Task: estimate the r²SCAN result for Mg segregated to the (21$\bar{3}$1) twin boundary of hcp Ru (0.93 nm² per solute atom) (remark: not checked against measurements; the host has moments that may be an artifact).
Answer: free-surface segregation energy from a substitutional site in bulk Ru (negative if bound) (solute at its most stable site on either fracture surface) -2.44 eV

Q: What does r²SCAN give for germanium segregated at the Ru(0001)∥Ta-terminated WC-type TaN(0001) coincidence interface (1.01 nm² of interface per solute atom, surface cell ratio 16:13, relative rotation 13.9°, residual TaN strain 2.2% / 2.2%) (remark: not checked against measurements; an idealized interface, with no sites tried inside the TaN; the host has moments that may be an artifact; the conductor would break within itself first)?
A: The free-surface segregation energy from a substitutional site in bulk Ru (negative if bound) (solute on the Ru fracture surface) is -1.69 eV.

Q: What does r²SCAN+rVV10 give for Mo at the coincidence interface of Ru(0001) with two sheets of graphene (one solute atom per 0.82 nm², matched at 13:16 surface cells, rotated by 13.9°, graphene strained by -1% and -1%) (remark: not checked against measurements; an idealized interface, with no sites tried inside the graphene)?
A: The free-surface segregation energy from a substitutional site in bulk Ru (negative if bound) (solute on the graphene fracture surface) is 5.86 eV.